First-principles data

Task: estimate the HSE06@PBE result for the (100) surface of CdSnO3 in C2/m (17.4 Å film).
Answer: ionization energy 8.1 eV